Computed values

Zr2W (C2/m)
functional: PBEsol
remark: without LO-TO splitting
ω_max(Γ): 194 1/cm

AuPS2 (Cm), +2.4% [001] uniaxial strain, lateral dimensions fixed
functional: PBEsol+D3(BJ)
computed band-gap energy: 0.3 eV